First-principles data

At the r²SCAN+rVV10 level, (KrF₂)₂·HF in Cm shows a shear modulus of 8 GPa and a Young's modulus of 21 GPa.